{"compound": "C6H8N2O4", "space_group": "P21/c, #14", "method": "r2SCAN+D3(BJ)", "formation energy [eV/atom]": -0.5}
{"compound": "ZrMn2Pd9", "space_group": "P4/mmm, #123", "system": "+2.4% axial strain along [100] at fixed cross-section", "method": "OFR2", "magnetic moment [μB/atom]": 0.7}